First-principles data

Formula & System & Method & Remark & Result \\
\hline
an O vacancy with 2 N in place of 2 O beside it near the interface of amorphous Al2O3 on amorphous SiO2 & 0.6 Å into the amorphous Al2O3 from interface 1 & r2SCAN & one site in one model; includes a wider rearrangement of the stack; not checked against measurements & passivation energy relative to N$_{2}$ and O$_{2}$ molecular reservoirs (negative = exothermic), E$_{F}$ at midgap of amorphous Al$_{2}$O$_{3}$ 6.73 eV \\
an O vacancy with 2 N in place of 2 O beside it near the interface of amorphous HfO2 on amorphous SiO2 & 1.2 Å into the amorphous HfO2 from interface 1 & HISS & one site in one model; a nearby site is lower; a lower state of another sort isn't counted; a lower structure may be missing; not checked against measurements & passivation energy relative to N$_{2}$ and O$_{2}$ molecular reservoirs (negative = exothermic), E$_{F}$ at midgap of amorphous HfO$_{2}$ 7.77 eV \\